fluorine incorporated in place of oxygen in an amorphous InGaZnO4 network quenched at 3 kelvin per picosecond, at an O site originally bonded to Zn at 1.98 Å, In at 2.15 Å, In at 2.17 Å, In at 2.19 Å
functional: DD-PBE0
remark: a learned potential made the glass; not checked against measurements; one site in one model
(1+/1-) level's depth below the conduction band minimum: -0.83 eV

methylated amorphous SiO2 (a model of SiOCH), with 2.8 Si-CH3 and 1.4 OH per nm², reaction O-H* + MoO2Br2 → O-MoOBr2(OH)*, 1.45 nm² cell, gas at 10 Pa
functional: transition-state theory on rev-vdW-DF2//r²SCAN+rVV10
remark: this method missed its lab check on sticking probabilities; one patch of a glass that a learned potential made; the product can fall back, so it assumes a further step that takes 1 s; the slab may have a lower form; with estimated vibrations
log10 of the net rate per site in s⁻¹ at 150 °C, ignoring competing reactions: -9.8
log10 of the net rate per site in s⁻¹ at 250 °C, ignoring competing reactions: -10.7
log10 of the net rate per site in s⁻¹ at 350 °C, ignoring competing reactions: -11.3
log10 of the net rate per site in s⁻¹ at 450 °C, ignoring competing reactions: -11.7